Formula & Space group & Case & Functional & Remark & Result \\
\hline
gaseous AlF3(NCMe) & - & name: (acetonitrile)trifluoroaluminium & binary-encounter-Bethe (BEB) theory on G0W0 levels//ωB97X-D3(BJ) & not checked against measurements & 200 eV total electron ionisation (EI) cross-section 10.1 Å²; 500 eV total electron ionisation (EI) cross-section 6.39 Å²; 1000 eV total electron ionisation (EI) cross-section 4.00 Å² \\
amorphous mixed oxide of indium, gallium and zinc in the atomic proportions 2:3:1 & - & O atom (bonded to 3 Ga; 2.85 Å from the defect) at an O vacancy (charge +2; the missing O was bonded to 1 In and 2 Ga; nearest metals Ga at 2.4 Å, In at 2.5 Å, Ga at 3.4 Å, In at 3.4 Å and Ga at 3.4 Å) & HSE06 on r2SCAN geometries & such values missed their lab check; a learned potential made the glass; includes a lasting rearrangement of the glass & NQCC C_Q for ¹⁷O 6.33 MHz \\
alpha-Al$_{2}$O$_{3}$ & #167 & zirconium–gallium defect pair ($\mathrm{Zr_{Al}}$–$\mathrm{Ga_{Al}}$), charge -1, atom: Ga with 3 O at 1.92 Å, part of the defect & r2SCAN ΔSCF & such values missed their lab check, which had only other elements & Ga 2p core-level binding energy shift relative to substitutional Ga on the Al site in charge state 0 -2.12 eV; initial-state term of ΔE$_{B}$(Ga 2p) (reference: Ga on the Al site, defect charge 0) -1.48 eV; final-state contribution to the Ga 2p core-level shift relative to Ga on the Al site in charge state 0 -0.64 eV \\
amorphous InGaZnO$_{4}$ generated with a cooling rate of 3 K/ps & - & In atom (bonded to 5 O and 1 H; to 6 O without the defect; 1.96 Å from the defect) at an O vacancy with one H 4.4 Å away (charge +1; as H on metal; the missing O was bonded to 2 Ga and 1 Zn; the metals nearest to the vacant site are Ga at 1.8 Å, Ga at 2.0 Å, Zn at 2.7 Å, Zn at 2.9 Å and Zn at 3.2 Å) & r²SCAN & not checked against measurements; a learned potential made the glass; without the cell's charged background, about 0.2 eV higher per unit of positive charge; with the core hole its sign may differ & initial-state contribution to the In 1s binding energy shift from the average over In atoms in the defect-free film 0.44 eV; In 1s BE shift (initial state only, same atom, defective minus pristine) 0.20 eV \\
pristine (0001) surface of hexagonal La$_{2}$O$_{3}$ & - & ordered monolayer of the carboxylic acid C9H18O2 (R-COOH → RCOO* + H*, R = octyl, H* on a surface anion), molecular coverage 2.99 nm⁻², 2 per periodic cell & BEEF-vdW on rev-vdW-DF2 geometries & this kind of calculation missed its lab check; such changes were mostly too negative; includes a rearrangement of the surface & WF shift vs. uncoated substrate (flat-band vacuum-level step) -0.75 eV \\
amorphous mixed oxide of indium, gallium and zinc in the atomic proportions 1:4:1 & - & O atom (bonded to 1 In and 2 Ga; 3.08 Å from the defect) at an O vacancy (charge +2; the missing O was bonded to 3 Ga; nearest metals Ga at 2.3 Å, Ga at 2.3 Å, Ga at 2.9 Å, Zn at 3.0 Å and Ga at 3.0 Å) & r²SCAN & not checked against measurements; a learned potential made the glass; includes a lasting rearrangement of the glass; without the cell's charged background, about 0.2 eV higher per unit of positive charge; with the core hole its sign may differ & initial-state contribution to the O 1s binding energy shift from the average over O atoms in the defect-free film 0.46 eV; O 1s BE shift (initial state only, same atom, defective minus pristine) 0.11 eV \\
gas-phase abstraction TS connecting the reactants In(CH$_{3}$)$_{3}$ + CF$_{3}$ to the products In(CH$_{2}$)(CH$_{3}$)$_{2}$ + CHF$_{3}$ & - & doublet pathway & ωB97X-D3(BJ) & - & unsigned imaginary frequency ν$_{i}$ 1662 cm⁻¹; Hirshfeld fragment charge (first reactant) 0.03 e; fragment spin population of reactant 1 0.50 \\
bixbyite In$_{2}$O$_{3}$ & #206 & fluorine–hafnium defect pair ($\mathrm{F_{i}}$–$\mathrm{Hf_{In}}$), charge 0, on the In site with 6 O at 2.13 to 2.23 Å, atom: F with 1 Hf at 2.10 Å, 2 In at 2.21 to 2.27 Å and 6 O at 2.35 to 2.69 Å, part of the defect & r2SCAN ΔSCF & such values missed their lab check, which had only other elements & F 1s core-level binding energy shift relative to substitutional F on the O site in charge state +1 -1.20 eV; initial-state term of ΔE$_{B}$(F 1s) (reference: F on the O site, defect charge +1) -1.44 eV; final-state contribution to the F 1s core-level shift relative to F on the O site in charge state +1 0.24 eV \\